compound, symmetry, system, method, result
fct iron platinum, -, pressurized to 3 GPa, PBEsol+DMFT, highest long-lived on-site d-electron moment in the paramagnetic (PM) phase 2.632 Bohr magnetons; largest equal-time local magnetic moment of any d shell 2.847 Bohr magnetons
Nb3Rh, Pm-3n, -, PBEsol+DMFT, highest long-lived on-site d-electron moment in the paramagnetic (PM) phase 0.109 Bohr magnetons; largest equal-time local magnetic moment of any d shell 1.732 Bohr magnetons; effective mass enhancement 1.125